First-principles data

According to HSE06, an As vacancy near the interface of Al2O3 on cation-terminated In0.5Ga0.5As(001) (4.9 Å into the In0.5Ga0.5As from interface 1, the upper cation-terminated (001) face of In0.5Ga0.5As against Al2O3, at a site bonded to 2 Ga + 2 In) (remark: one site in one model; this method missed its lab check) has a Fermi contact coupling of 69Ga at the atom carrying the most spin, charge state 0 of 1868.6 MHz.
At the HSE06 level, near-interfacial nitrogen vacancy in the HfO2/GaN(0001) system (3.5-Å depth in GaN relative to interface 2, (000-1) (N-polar) GaN face adjoining HfO2, bonded to 4 Ga atoms) (remark: one site in one model; this method missed its lab check) shows a Fermi contact coupling of 69Ga at the atom carrying the most spin, charge state +2 of 178.3 MHz.
According to HSE06, a near-interface O vacancy in a-SiO2/β-Ga2O3(-201) (site 3.8 Å inside β-Ga2O3, measured from interface 2, coordinated by 3 Ga) (remark: one site in one model; this method missed its lab check) has a Fermi contact coupling of 69Ga at the atom carrying the most spin, charge state +1 of 1200.3 MHz.
According to HSE06, an N vacancy with added H and F near the interface of Al2O3 on GaN(0001) (1.5 Å deep in GaN, interface 1, Ga-face (0001) GaN/Al2O3) (remark: one site in one model; its depth differs with its charge; this method missed its lab check) has a Fermi contact coupling of 69Ga at the atom carrying the most spin, charge state +2 of 740.8 MHz.
According to HSE06, the nitrogen vacancy with an added hydrogen atom near the interface of Si3N4 deposited on the polar faces of GaN (1.4 Å deep in GaN, interface 1, Ga-face (0001) GaN/Si3N4) (remark: one site in one model; the passivant doesn't stay bonded at the defect; its depth differs with its charge; this method missed its lab check) has a Fermi contact coupling of 69Ga at the atom carrying the most spin, charge state +3 of 185.1 MHz.